1. Cr$_2$B [I4/mcm, No. 140], at 3 GPa: LDA (VWN) density of states within about 0.2 eV of the Fermi level 0.887 states/eV per atom
2. Sc$_4$Ag$_2$AuAl [R$\bar{3}$m, No. 166]: HSE06 density of states within about 0.2 eV of the Fermi level 0.547 states/eV per atom, shear modulus (Hill average) 40.87 GPa, Young's modulus (Hill average) 106.6 GPa, elastic constant C11 158.2 GPa, elastic constant C12 65.30 GPa, elastic constant C13 48.07 GPa
3. CrMnAs$_2$ [Pmn2$_1$, No. 31], -0.5% biaxial strain in the (100) plane: PBEsol density of states within about 0.2 eV of the Fermi level 0.530 states/eV per atom, spin polarisation near the Fermi level -25.59 %, largest spin moment on one atom 2.076 μB, energy relative to the unstrained cell 0.660 meV/atom, mean in-plane stress, positive in tension -1.438 GPa
4. Pt$_3$SSe$_2$Te$_3$ [P3m1, No. 156]: r2SCAN+rVV10 density of states within about 0.2 eV of the Fermi level 0.269 states/eV per atom